Relaxed structures from a DFT study of the reaction O-H* + Si(OMe)4 + MeNH2 → O-Si(OMe)3* + MeOH + MeNH2 (first ligand exchange) on α-cristobalite SiO2(101) with 4.9 single silanols per nm²

They can include metastable forms, forms that only their symmetry keeps from distorting, and reference structures, such as a clean host or a free molecule. Many lattices were held, and may come from another functional. Learned potentials proposed many of the starting structures, and made any amorphous part.

A slab (3 C, 24 H, 67 O and 33 Si atoms), relaxed in r2SCAN+rVV10 with the first 40 atoms held:
127
Lattice="12.8567 0 0 -2.0524 12.6918 0 0 0 27.5" pbc="T T F"
H 7.08 2.814 6
H 3.353 5.987 6
H -0.375 9.16 6
H 8.755 12.333 6
H 1.73 0.184 6.474
H 10.859 3.357 6.474
H 7.132 6.53 6.474
H 3.405 9.703 6.474
O 5.86 1.102 7.332
O 2.133 4.275 7.332
O 11.262 7.448 7.332
O 7.535 10.621 7.332
Si 6.589 2.542 7.355
Si 2.862 5.715 7.355
Si -0.866 8.888 7.355
Si 8.264 12.061 7.355
Si 2.254 0.294 7.843
O 9.266 0.518 7.774
Si 11.383 3.467 7.843
O 5.539 3.691 7.774
Si 7.656 6.64 7.843
O 1.812 6.864 7.774
Si 3.929 9.813 7.843
O 10.942 10.037 7.774
O 0 2.816 7.898
O 9.129 5.989 7.898
O 5.402 9.162 7.898
O 1.675 12.335 7.898
Si 5.232 0.017 8.345
O 2.383 1.84 8.29
Si 1.505 3.19 8.345
O 11.512 5.013 8.29
Si 10.634 6.363 8.345
O 7.785 8.186 8.29
Si 6.907 9.536 8.345
O 4.058 11.358 8.29
O 7.806 2.577 8.414
O 4.078 5.75 8.414
O 0.351 8.923 8.414
O 9.48 12.096 8.414
Si 9.109 1.721 8.847
Si 10.773 11.236 8.849
O 10.409 2.679 8.866
Si 5.379 4.891 8.85
O 6.679 5.85 8.866
Si 1.651 8.067 8.859
O 2.956 9.02 8.866
O -0.774 12.185 8.869
O 5.247 0.639 9.835
O 1.552 3.827 9.826
O 10.68 7.008 9.821
O 6.901 10.177 9.831
O 8.946 1.141 10.346
O 5.201 4.288 10.339
O 10.497 10.654 10.328
O 1.47 7.513 10.369
O 0.162 2.104 11.227
O 9.217 5.33 11.204
Si 4.618 0.377 11.297
Si 0.907 3.541 11.272
Si 10.016 6.739 11.258
O 5.518 8.511 11.306
Si 6.3 9.928 11.307
O 1.823 11.634 11.294
O -0.139 4.724 11.615
O 8.993 7.932 11.611
O 3.594 1.573 11.66
O 5.293 11.124 11.719
Si 11.081 10.805 11.829
Si 9.472 1.368 11.86
Si 5.702 4.495 11.864
Si 1.951 7.681 11.91
O -0.306 10.151 11.866
O 10.931 0.734 12.103
O 7.178 3.88 12.11
O 3.43 7.069 12.121
O 9.594 2.935 12.23
O 5.818 6.062 12.224
O -1.619 12.359 12.24
Si 8.72 4.287 12.344
O 5.812 0.437 12.393
Si 12.489 1.062 12.359
O 2.063 3.574 12.403
O 11.174 6.726 12.389
Si 4.978 7.431 12.393
O 2.046 9.229 12.372
O 7.502 9.956 12.386
Si 1.168 10.594 12.363
Si -0.363 5.86 12.749
O 8.416 0.626 12.83
Si 3.386 2.722 12.787
O 4.67 3.711 12.831
O 0.912 6.849 12.837
Si 8.791 9.059 12.759
O 10.091 10.018 12.842
Si 5.101 12.316 12.789
O -0.135 1.732 13.827
O 8.929 4.968 13.814
O 1.058 11.303 13.8
O 5.16 8.017 13.897
H 9.839 4.943 14.148
H 0.762 1.649 14.182
O 3.066 2.09 14.244
O -0.717 5.146 14.174
H 6.065 8.196 14.186
O 8.428 8.341 14.175
H -0.342 4.27 14.325
H 8.737 7.434 14.295
O 4.906 11.734 14.287
H 6.536 2.192 14.397
H 1.683 11.168 14.541
H 3.712 1.481 14.644
H 3.514 9.208 15.121
C 6.136 2.06 15.407
O 5.347 0.856 15.485
H 5.481 2.9 15.637
Si 4.048 12.102 15.605
O 2.808 11.056 15.808
C 3.057 9.65 16.009
H 6.961 2.03 16.124
H 2.096 9.177 16.208
O 5.084 12.044 16.847
H 3.72 9.504 16.866
C 4.656 12.259 18.19
H 6.364 0.597 18.333
H 3.844 11.577 18.462
H 5.509 12.075 18.844
